Computed values

aluminium vanadate (F-43m), biaxially strained by +1% in the (001) plane by r2SCAN-L -> strain-induced change in total energy 0.598 meV per atom, direction-averaged in-plane stress σ_ip (positive for tension) 0.741 GPa
ScAl3N4 (Amm2), -1% biaxial strain in the (010) plane by PET-MAD-S 1.6 (machine-learned potential) -> strain-induced change in total energy 2.648 meV per atom, direction-averaged in-plane stress σ_ip (positive for tension) -3.705 GPa
In3NaP2Te2 (P-4m2), biaxially strained by -1% in the (001) plane by CHGNet 0.3.0+D3(BJ) (machine-learned potential) -> strain-induced change in total energy 0.189 meV per atom, direction-averaged in-plane stress σ_ip (positive for tension) -0.089 GPa
ordered AlP0.25As0.5Sb0.25 (R3m), uniaxial strain ε = +2% along [0001] by DFT (PBEsol) -> strain-induced change in total energy 3.477 meV per atom, axial stress under uniaxial loading (tensile positive) 2.388 GPa